When *AlHI → *AlH + *I on the Al/Sc-terminated Al3Sc(111) facet is calculated with harmonic transition-state theory on r2SCAN+rVV10//rev-vdW-DF2 (remark: the same calculation in rev-vdW-DF2 missed its lab check on barriers), the base-10 logarithm of the forward reaction rate constant in s⁻¹ at 200 °C is 12.0, the base-10 logarithm of the forward reaction rate constant in s⁻¹ at 300 °C is 12.2, the base-10 logarithm of the forward reaction rate constant in s⁻¹ at 400 °C is 12.4 and the log10 of the reverse rate coefficient in s⁻¹ per surface site at 300 °C, for unit coverages of the reacting species is 10.0. When the reaction MoCp(CO)2(NO)* → Mo(CO)2(NO)* + (Cp)* on Mo(110) precovered with 4.6 H per nm² (1.75 nm² surface supercell) is calculated with harmonic transition-state theory on rev-vdW-DF2 (remark: this method missed its lab check on clean surfaces' barriers; DFT didn't follow the whole path; may be too fast, as any rise to the separated fragments isn't counted), the base-10 logarithm of the forward reaction rate constant in s⁻¹ at 200 °C is -15.3, the base-10 logarithm of the forward reaction rate constant in s⁻¹ at 300 °C is -10.2, the base-10 logarithm of the forward reaction rate constant in s⁻¹ at 400 °C is -6.6 and the base-10 logarithm of the reaction probability per incident gas molecule at 300 °C, if not blocked by the layer is 0.0. When the decomposition SiCl3F* → SiCl2F* + Cl* over MnP-structured RhSi (011), Si termination, axes b < a < c is calculated with harmonic transition-state theory on r2SCAN+rVV10//rev-vdW-DF2 (remark: the same calculation in rev-vdW-DF2 missed its lab check on barriers; further bonds break past the saddle), the base-10 logarithm of the forward reaction rate constant in s⁻¹ at 200 °C is 3.2, the base-10 logarithm of the forward reaction rate constant in s⁻¹ at 300 °C is 4.7, the base-10 logarithm of the forward reaction rate constant in s⁻¹ at 400 °C is 5.9, the log10 of the reverse rate coefficient in s⁻¹ per surface site at 300 °C, for unit coverages of the reacting species is -7.2 and the log10 of the reaction probability per gas-surface collision at 300 °C is -7.4. When the dissociation step *CH3N(CH)CH2CN(CH)CH3 → *CH3N(CH)CCH2 + *CH3NCH on the (110) facet of CoAl terminated by both Al and Co is calculated with harmonic transition-state theory on RPBE//rev-vdW-DF2, the base-10 logarithm of the forward reaction rate constant in s⁻¹ at 200 °C is 8.2, the base-10 logarithm of the forward reaction rate constant in s⁻¹ at 300 °C is 9.0, the base-10 logarithm of the forward reaction rate constant in s⁻¹ at 400 °C is 9.6 and the log10 of the reverse rate coefficient in s⁻¹ per surface site at 300 °C, for unit coverages of the reacting species is -1.6. We ran harmonic transition-state theory on RPBE//rev-vdW-DF2 on the surface reaction MoBr(ads) → Mo(ads) + Br(ads) on tetragonal MoSi2(112) (Si-terminated, O precoverage 12.1 nm⁻²) (1.24 nm² surface supercell) (remark: the surface itself rearranges; the layer rearranges into a higher form than its reference, and a lower one may exist; the layer has a lower arrangement that the search missed; may include a further rebuilding of the surface) and found that its base-10 logarithm of the forward reaction rate constant in s⁻¹ at 200 °C is 10.3, its base-10 logarithm of the forward reaction rate constant in s⁻¹ at 300 °C is 10.6 and its base-10 logarithm of the forward reaction rate constant in s⁻¹ at 400 °C is 10.9. When the reaction CF2C(O)CC(CF3)O* → CF3C(O)CC(CF)O* + F* on Cu(111) is calculated with harmonic transition-state theory on RPBE//rev-vdW-DF2, the base-10 logarithm of the forward reaction rate constant in s⁻¹ at 200 °C is 3.8, the base-10 logarithm of the forward reaction rate constant in s⁻¹ at 300 °C is 5.4, the base-10 logarithm of the forward reaction rate constant in s⁻¹ at 400 °C is 6.6 and the log10 of the reverse rate coefficient in s⁻¹ per surface site at 300 °C, for unit coverages of the reacting species is 6.4. We ran harmonic transition-state theory on RPBE//rev-vdW-DF2 on the reaction CH3CHCH2N(CH3)CH3* → CH3CHCH2* + N(CH3)2* on Al-terminated θ-CuAl2(001) and found that its base-10 logarithm of the forward reaction rate constant in s⁻¹ at 200 °C is 4.7, its base-10 logarithm of the forward reaction rate constant in s⁻¹ at 300 °C is 6.4, its base-10 logarithm of the forward reaction rate constant in s⁻¹ at 400 °C is 7.7 and its log10 of the reverse rate coefficient in s⁻¹ per surface site at 300 °C, for unit coverages of the reacting species is 0.6. When CH3CH(CH3)CH2C(CH3)CH3(a) → CH3CH(CH3)CHC(CH3)CH3(a) + H(a) on the Ru(0001) facet is calculated with harmonic transition-state theory on rev-vdW-DF2 (remark: this method missed its lab check on barriers), the base-10 logarithm of the forward reaction rate constant in s⁻¹ at 200 °C is 10.6, the base-10 logarithm of the forward reaction rate constant in s⁻¹ at 300 °C is 11.0, the base-10 logarithm of the forward reaction rate constant in s⁻¹ at 400 °C is 11.3 and the log10 of the reverse rate coefficient in s⁻¹ per surface site at 300 °C, for unit coverages of the reacting species is 5.5. We ran harmonic transition-state theory on rev-vdW-DF2 on the reaction cyclo[C(CC)CCHCHCH]* → CCHCHCHCCC* on Al/Ni-terminated NiAl(110) (remark: this method missed its lab check on barriers) and found that its base-10 logarithm of the forward reaction rate constant in s⁻¹ at 200 °C is -1.9, its base-10 logarithm of the forward reaction rate constant in s⁻¹ at 300 °C is 0.8, its base-10 logarithm of the forward reaction rate constant in s⁻¹ at 400 °C is 2.7 and its log₁₀ of the backward rate constant kb (s⁻¹) at 300 °C is 5.8. We ran harmonic transition-state theory on optB88-vdW//rev-vdW-DF2 on scission of surface-bound RhCl(CO)2 into surface-bound RhCl(CO) and CO on Rh(111) predosed with O to 9.9 atoms/nm² (1.01 nm² surface supercell) (remark: the same calculation in rev-vdW-DF2 missed its lab check on clean surfaces' barriers; the layer rearranges into a higher form than its reference, and a lower one may exist; the search may have missed a lower arrangement of the layer; the barrier may be far too high, as the top wasn't joined to the reactant; no saddle, as the path falls straight to the products; may be too fast, as any rise to the separated fragments isn't counted) and found that its base-10 logarithm of the forward reaction rate constant in s⁻¹ at 200 °C is -0.3, its base-10 logarithm of the forward reaction rate constant in s⁻¹ at 300 °C is 1.9, its base-10 logarithm of the forward reaction rate constant in s⁻¹ at 400 °C is 3.4 and its base-10 logarithm of the reaction probability per incident gas molecule at 300 °C, if not blocked by the layer is 0.0. When scission of SiClI2* into SiI2* and Cl* on the (011) face of IrSi terminated by Si (axes b < a < c) is calculated with harmonic transition-state theory on RPBE//rev-vdW-DF2 (remark: the saddle has no imaginary mode on a rigid slab), the base-10 logarithm of the forward reaction rate constant in s⁻¹ at 200 °C is 10.6, the base-10 logarithm of the forward reaction rate constant in s⁻¹ at 300 °C is 10.9, the base-10 logarithm of the forward reaction rate constant in s⁻¹ at 400 °C is 11.2 and the log10 of the reverse rate coefficient in s⁻¹ per surface site at 300 °C, for unit coverages of the reacting species is 4.6. We ran harmonic transition-state theory on r2SCAN+rVV10//rev-vdW-DF2 on SiBrCl* → SiBr* + Cl* on the Si-terminated tetragonal WSi2(112) surface (remark: the same calculation in rev-vdW-DF2 missed its lab check on barriers) and found that its base-10 logarithm of the forward reaction rate constant in s⁻¹ at 200 °C is 8.8, its base-10 logarithm of the forward reaction rate constant in s⁻¹ at 300 °C is 9.5, its base-10 logarithm of the forward reaction rate constant in s⁻¹ at 400 °C is 9.9 and its log10 of the reverse rate coefficient in s⁻¹ per surface site at 300 °C, for unit coverages of the reacting species is 6.5. When the reaction Ir(EtCp)(cod)* → Ir(cyclo[CCH2CH2CHCHCH2CH2CH])(EtCp)* + H* on Ir(111) (cod: 1,5-cyclooctadiene) is calculated with harmonic transition-state theory on r2SCAN+rVV10//rev-vdW-DF2 (remark: the same calculation in rev-vdW-DF2 missed its lab check on barriers), the base-10 logarithm of the forward reaction rate constant in s⁻¹ at 200 °C is 10.7, the base-10 logarithm of the forward reaction rate constant in s⁻¹ at 300 °C is 11.1, the base-10 logarithm of the forward reaction rate constant in s⁻¹ at 400 °C is 11.4, the log10 of the reverse rate coefficient in s⁻¹ per surface site at 300 °C, for unit coverages of the reacting species is -15.0 and the log10 of the reaction probability per gas-surface collision at 300 °C is 0.0. We ran harmonic transition-state theory on RPBE//rev-vdW-DF2 on CHC(ads) → CH(ads) + C(ads) on Si-terminated NbSi2(10-12) and found that its base-10 logarithm of the forward reaction rate constant in s⁻¹ at 200 °C is 0.6, its base-10 logarithm of the forward reaction rate constant in s⁻¹ at 300 °C is 2.8, its base-10 logarithm of the forward reaction rate constant in s⁻¹ at 400 °C is 4.4 and its log10 of the reverse rate coefficient in s⁻¹ per surface site at 300 °C, for unit coverages of the reacting species is 6.4. We ran harmonic transition-state theory on RPBE//rev-vdW-DF2 on the reaction SiBrCl2* → SiCl2* + Br* on Si-terminated C49-TiSi2(021) (axes a < c < b) and found that its base-10 logarithm of the forward reaction rate constant in s⁻¹ at 200 °C is 6.7, its base-10 logarithm of the forward reaction rate constant in s⁻¹ at 300 °C is 7.8, its base-10 logarithm of the forward reaction rate constant in s⁻¹ at 400 °C is 8.6 and its log10 of the reverse rate coefficient in s⁻¹ per surface site at 300 °C, for unit coverages of the reacting species is 2.6. When the reaction NH3* + I* → NH2* + HI* on Al-terminated Al3Ta(110) is calculated with harmonic transition-state theory on r2SCAN+rVV10//rev-vdW-DF2 (remark: the same calculation in rev-vdW-DF2 missed its lab check on barriers; a lower minimum lies just before the saddle), the log10 of the forward rate constant in s⁻¹ at 200 °C, per site at unit coverages is -2.7, the log10 of the forward rate constant in s⁻¹ at 300 °C, per site at unit coverages is -0.2 and the log10 of the forward rate constant in s⁻¹ at 400 °C, per site at unit coverages is 1.6. We ran harmonic transition-state theory on rev-vdW-DF2 on the reaction Ti(N(CH3)2)4* → Ti(CH3NCH2)(N(CH3)2)3* + H* on Al-terminated γ-TiAl(110) (remark: this method missed its lab check on barriers; DFT didn't follow the whole path) and found that its base-10 logarithm of the forward reaction rate constant in s⁻¹ at 200 °C is 2.2, its base-10 logarithm of the forward reaction rate constant in s⁻¹ at 300 °C is 4.1, its base-10 logarithm of the forward reaction rate constant in s⁻¹ at 400 °C is 5.5, its log10 of the reverse rate coefficient in s⁻¹ per surface site at 300 °C, for unit coverages of the reacting species is 1.1 and its log10 of the reaction probability per gas-surface collision at 300 °C is -5.3. When *CH3NC(CH3)NC → *CH2NC(CH3)NC + *H on the Co/Si-terminated CoSi(100) facet is calculated with harmonic transition-state theory on r2SCAN+rVV10//rev-vdW-DF2 (remark: the same calculation in rev-vdW-DF2 missed its lab check on barriers; the slab's lower magnetic state isn't used), the base-10 logarithm of the forward reaction rate constant in s⁻¹ at 200 °C is 6.6, the base-10 logarithm of the forward reaction rate constant in s⁻¹ at 300 °C is 7.6, the base-10 logarithm of the forward reaction rate constant in s⁻¹ at 400 °C is 8.2 and the log10 of the reverse rate coefficient in s⁻¹ per surface site at 300 °C, for unit coverages of the reacting species is 9.5. We ran harmonic transition-state theory on optB88-vdW//rev-vdW-DF2 on the reaction CCC* → C2* + C* on Al/Ir-terminated IrAl(110) (remark: the same calculation in rev-vdW-DF2 missed its lab check on barriers) and found that its base-10 logarithm of the forward reaction rate constant in s⁻¹ at 200 °C is -1.4, its base-10 logarithm of the forward reaction rate constant in s⁻¹ at 300 °C is 1.0, its base-10 logarithm of the forward reaction rate constant in s⁻¹ at 400 °C is 2.8 and its log10 of the reverse rate coefficient in s⁻¹ per surface site at 300 °C, for unit coverages of the reacting species is -0.3. We ran harmonic transition-state theory on optB88-vdW//rev-vdW-DF2 on the reaction SiH3F* → SiH2F* + H* on Si-terminated Mo5Si3(110) (remark: the same calculation in rev-vdW-DF2 missed its lab check on barriers; the barrier may be too low, as DFT didn't follow the whole path; it probably has a faster way to split) and found that its base-10 logarithm of the forward reaction rate constant in s⁻¹ at 200 °C is 12.8, its base-10 logarithm of the forward reaction rate constant in s⁻¹ at 300 °C is 12.8, its base-10 logarithm of the forward reaction rate constant in s⁻¹ at 400 °C is 12.8, its log10 of the reverse rate coefficient in s⁻¹ per surface site at 300 °C, for unit coverages of the reacting species is 6.4 and its log10 of the reaction probability per gas-surface collision at 300 °C is 0.0. We ran harmonic transition-state theory on RPBE//rev-vdW-DF2 on cleavage of hydrogen from surface-bound CH2CNCH, with CH2CNC and H both staying adsorbed, on RuAl(100) terminated by aluminum (remark: the program warned about an electronic state; the barrier may be far too high, as the path may not begin at the reactant's lowest pose) and found that its base-10 logarithm of the forward reaction rate constant in s⁻¹ at 200 °C is 0.3, its base-10 logarithm of the forward reaction rate constant in s⁻¹ at 300 °C is 2.7, its base-10 logarithm of the forward reaction rate constant in s⁻¹ at 400 °C is 4.4 and its log10 of the reverse rate coefficient in s⁻¹ per surface site at 300 °C, for unit coverages of the reacting species is 7.1. We ran harmonic transition-state theory on r2SCAN+rVV10//rev-vdW-DF2 on *Ti(NH3)F2 → *Ti(NH2)F2 + *H on the N/Ti-terminated TiN(100) facet (remark: the same calculation in rev-vdW-DF2 missed its lab check on barriers; the barrier may be too low, as DFT didn't follow the whole path) and found that its base-10 logarithm of the forward reaction rate constant in s⁻¹ at 200 °C is 6.5, its base-10 logarithm of the forward reaction rate constant in s⁻¹ at 300 °C is 7.5, its base-10 logarithm of the forward reaction rate constant in s⁻¹ at 400 °C is 8.2 and its log10 of the reverse rate coefficient in s⁻¹ per surface site at 300 °C, for unit coverages of the reacting species is 4.2. When the surface reaction MoO(NH)Cl2(ads) → Mo(NH)Cl2(ads) + O(ads) on the Mo/N-terminated (001) plane of β-Mo2N is calculated with harmonic transition-state theory on optB88-vdW//rev-vdW-DF2 (remark: the same calculation in rev-vdW-DF2 missed its lab check on barriers; the program warned about an electronic state), the base-10 logarithm of the forward reaction rate constant in s⁻¹ at 200 °C is -4.2, the base-10 logarithm of the forward reaction rate constant in s⁻¹ at 300 °C is -1.1, the base-10 logarithm of the forward reaction rate constant in s⁻¹ at 400 °C is 1.2 and the log10 of the reverse rate coefficient in s⁻¹ per surface site at 300 °C, for unit coverages of the reacting species is 6.3. We ran harmonic transition-state theory on rev-vdW-DF2 on the reaction C2H5* + O* → C2H4* + OH* on W(110) (remark: this method missed its lab check on barriers) and found that its log10 of the forward rate constant in s⁻¹ at 200 °C, per site at unit coverages is 0.7, its log10 of the forward rate constant in s⁻¹ at 300 °C, per site at unit coverages is 2.9, its log10 of the forward rate constant in s⁻¹ at 400 °C, per site at unit coverages is 4.4 and its log10 of the reverse rate coefficient in s⁻¹ per surface site at 300 °C, for unit coverages of the reacting species is 8.3. We ran harmonic transition-state theory on r2SCAN+rVV10//rev-vdW-DF2 on the reaction SiCl3N(C(CH3)(NCH(CH3)2))(CH(CH3)2)* → SiCl2N(C(CH3)(NCH(CH3)2))(CH(CH3)2)* + Cl* on Si-terminated NiSi2(111) (remark: the same calculation in rev-vdW-DF2 missed its lab check on barriers; a lower, chelated state may have been missed; the saddle is mainly another motion than the bond's breaking) and found that its base-10 logarithm of the forward reaction rate constant in s⁻¹ at 200 °C is 3.7, its base-10 logarithm of the forward reaction rate constant in s⁻¹ at 300 °C is 5.0 and its base-10 logarithm of the forward reaction rate constant in s⁻¹ at 400 °C is 5.9. We ran harmonic transition-state theory on rev-vdW-DF2 on the reaction Hf(N(CH3)2)(Cp)* → Hf(Cp)* + N(CH3)2* on Si-terminated HfSi(210) (axes b < c < a) (remark: this method missed its lab check on barriers) and found that its base-10 logarithm of the forward reaction rate constant in s⁻¹ at 200 °C is -4.0, its base-10 logarithm of the forward reaction rate constant in s⁻¹ at 300 °C is -1.0, its base-10 logarithm of the forward reaction rate constant in s⁻¹ at 400 °C is 1.2 and its log10 of the reverse rate coefficient in s⁻¹ per surface site at 300 °C, for unit coverages of the reacting species is 6.5. We ran harmonic transition-state theory on rev-vdW-DF2 on the elementary step *SiHI → *SiI + *H on the Ni/Si-terminated (010) facet of NiSi in the cell setting with b < a < c (remark: this method missed its lab check on barriers) and found that its base-10 logarithm of the forward reaction rate constant in s⁻¹ at 200 °C is 9.4, its base-10 logarithm of the forward reaction rate constant in s⁻¹ at 300 °C is 10.1, its base-10 logarithm of the forward reaction rate constant in s⁻¹ at 400 °C is 10.6 and its log10 of the reverse rate coefficient in s⁻¹ per surface site at 300 °C, for unit coverages of the reacting species is 7.7. When CH3NH2(a) → CH3NH(a) + H(a) on the Ni(111) facet is calculated with harmonic transition-state theory on rev-vdW-DF2 (remark: this method missed its lab check on barriers), the base-10 logarithm of the forward reaction rate constant in s⁻¹ at 200 °C is 1.7, the base-10 logarithm of the forward reaction rate constant in s⁻¹ at 300 °C is 3.7, the base-10 logarithm of the forward reaction rate constant in s⁻¹ at 400 °C is 5.1, the log10 of the reverse rate coefficient in s⁻¹ per surface site at 300 °C, for unit coverages of the reacting species is 3.3 and the log10 of the reaction probability per gas-surface collision at 300 °C is -3.5. When the surface reaction BC(ads) → B(ads) + C(ads) on CoSi2(111) with Si termination is calculated with harmonic transition-state theory on RPBE//rev-vdW-DF2, the base-10 logarithm of the forward reaction rate constant in s⁻¹ at 200 °C is -3.0, the base-10 logarithm of the forward reaction rate constant in s⁻¹ at 300 °C is -0.2 and the base-10 logarithm of the forward reaction rate constant in s⁻¹ at 400 °C is 1.8. We ran harmonic transition-state theory on RPBE//rev-vdW-DF2 on the reaction Ta(NH3)I2* → Ta(NH3)I* + I* on N-terminated ε-TaN(10-11) and found that its base-10 logarithm of the forward reaction rate constant in s⁻¹ at 200 °C is 12.5, its base-10 logarithm of the forward reaction rate constant in s⁻¹ at 300 °C is 12.5, its base-10 logarithm of the forward reaction rate constant in s⁻¹ at 400 °C is 12.5 and its log10 of the reverse rate coefficient in s⁻¹ per surface site at 300 °C, for unit coverages of the reacting species is 10.5. We ran harmonic transition-state theory on RPBE//rev-vdW-DF2 on SiCl2CH3* → CH3* + SiCl2* on the Si-terminated TiSi(210) surface (b < c < a) and found that its base-10 logarithm of the forward reaction rate constant in s⁻¹ at 200 °C is -0.7, its base-10 logarithm of the forward reaction rate constant in s⁻¹ at 300 °C is 1.7, its base-10 logarithm of the forward reaction rate constant in s⁻¹ at 400 °C is 3.4 and its log10 of the reverse rate coefficient in s⁻¹ per surface site at 300 °C, for unit coverages of the reacting species is 10.1. We ran harmonic transition-state theory on rev-vdW-DF2 on cyclo[CH(SiCl)CHCHCHCH]* → Cp* + SiCl* on Ni-terminated δ-Ni2Si(100) (* = adsorbed, axes b < a < c) (remark: this method missed its lab check on barriers) and found that its base-10 logarithm of the forward reaction rate constant in s⁻¹ at 200 °C is 6.6, its base-10 logarithm of the forward reaction rate constant in s⁻¹ at 300 °C is 7.8, its base-10 logarithm of the forward reaction rate constant in s⁻¹ at 400 °C is 8.7 and its log10 of the reverse rate coefficient in s⁻¹ per surface site at 300 °C, for unit coverages of the reacting species is 7.6.